{"compound": "amorphous InGaZnO4", "system": "In atom (bonded to 6 O; 3.02 Å from the defect) at interstitial H (charge +1; as a hydroxyl; nearest metals Ga at 2.5 Å, Zn at 2.5 Å, Zn at 2.7 Å, Ga at 2.8 Å and Ga at 3.0 Å)", "method": "DFT (r2SCAN)", "remark": "not checked against measurements; a learned potential made the glass; includes a lasting rearrangement of the glass; without the cell's charged background, about 0.2 eV higher per unit of positive charge; with the core hole its sign may differ", "initial-state In 1s core-level shift (CLS) from the mean In binding energy in the defect-free film [eV]": -0.16, "initial-state In 1s core-level binding energy shift relative to the same atom in the defect-free structure [eV]": 0.14}